Formula	Space group	Case	Functional	E_vac − E_F [eV]
RuBa3O7(101) surface	P4/mbm	O-terminated, with BaO beneath	DFT-r2SCAN	4.45